Computed values

Compound & Case & Method & Remark & Result \\
\hline
O vacancy near the a-Al$_{2}$O$_{3}$/monolayer-WSe$_{2}$ interface & a-Al$_{2}$O$_{3}$ side, 4.9 Å from interface 2, site with 3 Al nearest neighbors & HISS & one site in one model; not converged with the cell's size; a lower structure may be missing; the same calculation in HSE06 missed its lab check & +2/0 transition energy above the valence-band top of single-layer WSe$_{2}$ 1.51 eV \\
a W vacancy near the interface of amorphous HfO2 on monolayer WSe2 & 3.2 Å into the monolayer WSe2 from interface 1, at a site bonded to 6 Se & TASK & one site in one model; one charge is only metastable; the defect moves or rebonds away from this site; not converged with the cell's size; the same calculation in HSE06 missed its lab check & +3/+2 transition energy above the valence-band top of single-layer WSe$_{2}$ -0.15 eV \\